Calculated properties

Crystal & Space group & Theory & Result \\
\hline
GeSi2 & No. 119 & DFT-LDA & cell volume per atom 21 Å^3/atom \\
MgLa2TiO6 & No. 148 & SCAN & computed Eg (direct) 3.747 eV \\